{"formula": "orthorhombic Na2Mg4Hg5", "sg": "Ibam, no. 72", "xc": "DFT-r2SCAN", "formation energy per atom [eV atom⁻¹]": -0.21}